First-principles data

The jump of one solute Rh atom into a neighboring Ru vacancy in Ru [P63/mmc] (2.64 Å jump with fractional vector 0.33, 0.67, 0.5) was studied in RPBE + a wind-force scattering model (remark: the same calculation in r2SCAN missed its lab check; its sign is often wrong in transition metals), where its electron-wind coefficient K, the wind's effective charge times the resistivity (negative if pushed along the electron flow) (current along the jump) equals 57 μΩ cm.